Within DFT (PBE), the neutral selenium vacancy (next to 3 Ta) in TaWSe₄ (P6̄m2) (24-atom supercell) (remark: doubtful) is found to have an electronic density of states near the Fermi level (within about 0.4 eV) of 0.344 states/eV per atom.
A neutral niobium antisite on the tungsten site in NbWO₄ (Cmmm) (24-atom supercell) was studied in RPBE, where its electronic density of states near the Fermi level (within about 0.4 eV) equals 0.426 states/eV per atom.
Within DFT (PBEsol), G-phase Ta₆Ni₁₆Si₇ is found to have an electronic density of states near the Fermi level (within about 0.4 eV) of 0.615 states/eV per atom.
HfZrCN (P4/mmm) was studied in optB86b-vdW, where its electronic density of states near the Fermi level (within about 0.4 eV) equals 0.229 states/eV per atom.
Within DFT-LDA, the neutral cobalt vacancy in TiCoNi₂Si₂ (Pmc2₁) (24-atom supercell) is found to have an electronic density of states near the Fermi level (within about 0.4 eV) of 0.758 states/eV per atom.
Zr₅Be (R32) was studied in DFT (PBE), where its electronic density of states near the Fermi level (within about 0.4 eV) equals 1.171 states/eV per atom.
Within rev-vdW-DF2, TiTaSiGe (Pmm2) is found to have an electronic density of states near the Fermi level (within about 0.4 eV) of 0.520 states/eV per atom, a VRH shear modulus G of 60.40 GPa and a Hill Young's modulus EH of 159.8 GPa.
A substitutional oxygen impurity at the nitrogen site (next to 3 Sc and 3 Y) in YSc₂N₃ (P3̄m1) (1 in every 12 substituted) was studied in vdW-DF, where its electronic density of states near the Fermi level (within about 0.4 eV) equals 0.089 states/eV per atom.
Within DFT-LDA, HfZrTa₂Te₈ (P2/m) is found to have an electronic density of states near the Fermi level (within about 0.4 eV) of 0.481 states/eV per atom.
Within DFT (PBEsol), Ba₂SrCa₃Hg₄ (Pm) is found to have an electronic density of states near the Fermi level (within about 0.4 eV) of 0.919 states/eV per atom and an excess enthalpy over a mechanical mixture of Amm2 Sr₃Ca₃Hg₄ and Amm2 Ba₃Ca₃Hg₄ of 4.196 meV/atom.
TaMoS₂Se₂ (P3m1) was studied in optB88-vdW (remark: doubtful), where its electronic density of states near the Fermi level (within about 0.4 eV) equals 0.360 states/eV per atom.
A substitutional lithium impurity at the nickel site (next to 4 Mn and 8 Ni) in MnFePtNi₅ (P4/mmm) (x_Li = 20%) was studied in DFT (PBEsol), where its electronic density of states near the Fermi level (within about 0.4 eV) equals 0.772 states/eV per atom, its spin polarisation near the Fermi level equals -22.93 %, its total spin moment ms of the cell equals 8.912 μB and its largest on-site spin moment equals 3.362 μB.
Within DFT (PBE), vacancy-ordered double perovskite Cs2MoCl6 (Fm-3m) (remark: doubtful) is found to have an electronic density of states near the Fermi level (within about 0.4 eV) of 0.416 states/eV per atom and a spin polarisation near the Fermi level of 99.93 %.
The neutral iridium vacancy in IrPt (R3̄m) (32-atom supercell) was studied in DFT (PBEsol), where its electronic density of states near the Fermi level (within about 0.4 eV) equals 1.306 states/eV per atom.
A substitutional tin impurity at the titanium site (site 1 of 4) in Ti₂CN (Cmmm) (x_Sn = 12.5%) was studied in r2SCAN meta-GGA, where its electronic density of states near the Fermi level (within about 0.4 eV) equals 0.303 states/eV per atom.
Within DFT (PBE), a substitutional antimony impurity at the tellurium site in PbCdTe₂ (R3̄m) (1 in every 14 substituted) is found to have an electronic density of states near the Fermi level (within about 0.4 eV) of 0.221 states/eV per atom.
The neutral hydrogen interstitial in Li₄Sr (P6₃/mmc) (30-atom supercell) was studied in DFT (PBE), where its electronic density of states near the Fermi level (within about 0.4 eV) equals 0.601 states/eV per atom.
The neutral tantalum vacancy in TaNbN₂ (P6̄m2) (36-atom supercell) was studied in r2SCAN meta-GGA, where its electronic density of states near the Fermi level (within about 0.4 eV) equals 0.157 states/eV per atom.
A substitutional arsenic impurity at the tellurium site in B₂CTe (R3m) (x_As = 25%) was studied in rSCAN, where its electronic density of states near the Fermi level (within about 0.4 eV) equals 0.162 states/eV per atom.
Sn₂Si₃ (R3m) was studied in DFT (PBEsol), where its electronic density of states near the Fermi level (within about 0.4 eV) equals 0.061 states/eV per atom.
The neutral sulfur vacancy (site 2 of 4) in Mo₃ReS₈ (Pmm2) (24-atom supercell) was studied in PBE+D3(BJ) (remark: doubtful: the average over energy may be far from the value at the Fermi level itself, and can even change the other way), where its electronic density of states near the Fermi level (within about 0.4 eV) equals 0.155 states/eV per atom.
rock-salt TaC (Fm-3m) was studied in SCAN, where its electronic density of states near the Fermi level (within about 0.4 eV) equals 0.293 states/eV per atom.
Within r2SCAN+rVV10, MnFe₂Pt₄Ni₅ (P4mm) is found to have an electronic density of states near the Fermi level (within about 0.4 eV) of 0.557 states/eV per atom, a spin polarisation near the Fermi level of -40.45 % and a largest on-site spin moment of 3.791 μB.
Ti₄VCN₄ (R3m) was studied in DFT-LDA, where its electronic density of states near the Fermi level (within about 0.4 eV) equals 0.465 states/eV per atom.